Computed values

[r2SCAN] MnRu6Si5 [P-3m1]: maximum local moment m_max = 3.58 μB, saturation magnetic polarisation J_s = 0.31 T, abs((N_↑ − N_↓)/(N_↑ + N_↓)) at E_F = 33 %, energy of the lowest non-ferromagnetic order relative to the ferromagnetic state = 18 meV per magnetic atom
[r2SCAN] V47ZrN24 [Cm]: formation enthalpy = -1.09 eV atom⁻¹
[r2SCAN] Cu3Ni9Ta4 [Pmm2], (0 0 1) face, no spin: specific surface energy = 2.30 J m⁻²
[r2SCAN] CuTi4N2 [R-3m], (10-14) face: specific surface energy = 1.96 J m⁻²
[DD-RSH-CAM with spin-orbit coupling] Zn2SiO4 [Pbca]: calculated energy gap = 6.69 eV [measured: Zn2SiO4 (willemite, R-3): band gap = 5.4 eV]
[r2SCAN] AlNbHfC [P-3m1]: mass density = 8.30 g/cm³, signed distance to the hull of all other phases (positive above) = 72 meV/atom, cohesive energy of the solid = 6.67 eV atom⁻¹, DOS(E_F) = 0.32 per eV per atom
[HSE06] Ge2TeSe [Pmc21]: calculated energy gap = 1.12 eV
[r2SCANh] AlGaN2 [P3m1]: mean atomic volume = 10.8 Å^3/atom
[the study of a molecule's splitting in DFT (r2SCAN, on a path from the gas that only a learned potential relaxed)] MnZrGe [Pnma], (1 0 1) face (remark: on (101)): E_a(H2(g) dissociative adsorption, r2SCAN) = 0 eV
[r2SCAN] ZnBeSi2As4 [I-4]: mass density = 4.42 g/cm³, signed distance to the hull of all other phases (positive above) = 9 meV/atom, cohesive energy of the solid = 3.53 eV atom⁻¹
[r2SCAN+rVV10] Pt3Sb2 [Ibam]: shear modulus = 27 GPa, E = 76 GPa
[r2SCAN+rVV10] Ti5N2 [C2/c], (3 1 0) face: specific surface energy = 2.70 J m⁻²